Computed values

## the gas-phase dissociative electron attachment e⁻ + Ta(O)Me2 → Ta(O)Me⁻ + CH3
PBE0-D3(BJ)//ωB97X-D3(BJ) results
remark: not checked against measurements
thermochemical threshold at 0 K: 2.19 eV

## gas-phase dissociative ionization e⁻ + HfMeCl → HfMe + Cl⁺ + 2 e⁻
CCSD(T)//ωB97X-D3(BJ) results
remark: not checked against measurements; spin-contaminated
thermochemical threshold at 0 K: 18.03 eV

## gas-phase dissociative ionization e⁻ + AuMe(NH3) → Au(NH3)⁺ + CH3 + 2 e⁻
PBE0-D3(BJ)//ωB97X-D3(BJ) results
remark: not checked against measurements
thermochemical threshold at 0 K: 10.08 eV

## the gas-phase dissociative electron attachment e⁻ + Si(allyl)F3 → Si(allyl)F2⁻ (rearranged) + F
PBE0-D3(BJ)//ωB97X-D3(BJ) results
remark: not checked against measurements
thermochemical threshold at 0 K: 4.99 eV

## HfCl$_{2}$I⁻ formation by electron attachment to gas-phase HfCl$_{3}$I with loss of a neutral chlorine atom
r2SCAN-D4//ωB97X-D3(BJ) results
remark: not checked against measurements
thermochemical threshold at 0 K: 4.10 eV

## gas-phase dissociative electron attachment e⁻ + 4-MeOC6H4NH2 → C6H6N⁻ (SMILES Nc1cc[c]cc1) + OCH3, parent molecule: 4-methoxyaniline
PBE0-D3(BJ)//ωB97X-D3(BJ) results
remark: not checked against measurements
thermochemical threshold at 0 K: 3.34 eV

## dissociative ionization of gaseous ZrH$_{3}$(SH) to ZrH$_{3}$⁺ + SH + 2e⁻ by electron impact
PBE0-D3(BJ)//ωB97X-D3(BJ) results
remark: not checked against measurements
thermochemical threshold at 0 K: 11.45 eV

## the gas-phase dissociative electron attachment e⁻ + SiF(NHMe) → Si(NHMe) + F⁻
CCSD(T)//ωB97X-D3(BJ) results
remark: not checked against measurements
thermochemical threshold at 0 K: 2.97 eV

## gas-phase dissociative electron attachment e⁻ + RhMeCl2 → RhMeCl + Cl⁻
ωB97M-V//ωB97X-D3(BJ) results
remark: not checked against measurements; a ground state's spin is unsure
thermochemical threshold at 0 K: -0.73 eV

## the gas-phase dissociative electron attachment e⁻ + BF2(NH3) → BF(NH3) + F⁻
r2SCAN-D4//ωB97X-D3(BJ) results
remark: not checked against measurements; a ligand is only loosely held, with no true bond
thermochemical threshold at 0 K: 2.69 eV

## HCOF + H⁻ channel of DEA to gaseous CH$_{2}$FO, parent molecule: fluoromethoxy radical
r2SCAN-D4//ωB97X-D3(BJ) results
remark: not checked against measurements
thermochemical threshold at 0 K: -0.08 eV

## gas-phase ion-pair formation e⁻ + AsMe2(SMe) → AsMe(SMe)⁺ + CH3⁻ + e⁻
ωB97M-V//ωB97X-D3(BJ) results
remark: not checked against measurements
thermochemical threshold at 0 K: 9.63 eV

## dissociative ionization of gaseous RhO(OH) to RhO⁺ + OH + 2e⁻ by electron impact
ωB97M-V//ωB97X-D3(BJ) results
remark: not checked against measurements
thermochemical threshold at 0 K: 11.63 eV

## Cl-atom loss on electron ionization of gaseous SiHFClBr (products: SiHFBr⁺ + Cl + 2 e⁻)
ωB97M-V//ωB97X-D3(BJ) results
remark: not checked against measurements
thermochemical threshold at 0 K: 12.70 eV

## reaction AlCl(NH₃)(g) + e⁻ → Al(NH₃)⁻(g, weakly bound fragment complex) + Cl(g)
PBE0-D3(BJ)//ωB97X-D3(BJ) results
remark: not checked against measurements
thermochemical threshold at 0 K: 4.87 eV

## the gas-phase ion-pair formation e⁻ + ZnEt2(NCMe) → ZnEt(NCMe)⁺ + C2H5⁻ + e⁻, NCMe: acetonitrile
B2GP-PLYP-D3(BJ)//ωB97X-D3(BJ) results
remark: not checked against measurements
thermochemical threshold at 0 K: 7.88 eV

## gas-phase dissociative electron attachment e⁻ + TaCl(NMe2) → TaCl + NMe2⁻
r2SCAN-D4//ωB97X-D3(BJ) results
remark: not checked against measurements; a ground state's spin is unsure
thermochemical threshold at 0 K: 4.04 eV

## the gas-phase dissociative ionization e⁻ + CoF(CO)3 → Co(CO)3 + F⁺ + 2 e⁻
ωB97M-V//ωB97X-D3(BJ) results
remark: not checked against measurements; a ground state's spin is unsure
thermochemical threshold at 0 K: 21.77 eV

## gas-phase dissociative electron attachment e⁻ + MoCl2(PMe3)2 → MoCl2(PMe3)⁻ + PMe3
r2SCAN-D4//ωB97X-D3(BJ) results
remark: not checked against measurements; a ground state's spin is unsure
thermochemical threshold at 0 K: 0.56 eV

## H-atom loss on electron ionization of gaseous Si$_{2}$H$_{5}$Cl (products: SiH$_{3}$SiHCl⁺ + H + 2 e⁻), parent molecule: chlorodisilane
ωB97M-V//ωB97X-D3(BJ) results
remark: not checked against measurements
thermochemical threshold at 0 K: 11.03 eV

## the gas-phase dissociative electron attachment e⁻ + nOctSH → CH3CH2CH2CH2CH2CH2CH2CH2S⁻ + H, parent molecule: 1-octanethiol
B2GP-PLYP-D3(BJ)//ωB97X-D3(BJ) results
remark: not checked against measurements
thermochemical threshold at 0 K: 1.66 eV

## dissociative (e,2e) ionization of gas-phase Rh(PH$_{3}$) to PH$_{3}$⁺ and neutral Rh
CCSD(T)//ωB97X-D3(BJ) results
remark: not checked against measurements; a ground state's spin is unsure; an atom's spin-orbit lowering may be too small
thermochemical threshold at 0 K: 11.65 eV

## gas-phase reaction e + VO(NH$_{2}$)$_{3}$ → V(NH$_{2}$)$_{3}$ + O⁺ + 2e
CCSD(T)//ωB97X-D3(BJ) results
remark: not checked against measurements; some of this molecule's thresholds have a large triples correction
thermochemical threshold at 0 K: 20.23 eV

## electron-induced dipolar dissociation of gaseous ZrH$_{3}$ into H⁻ and ZrH$_{2}$⁺
CCSD(T)//ωB97X-D3(BJ) results
remark: not checked against measurements
thermochemical threshold at 0 K: 9.40 eV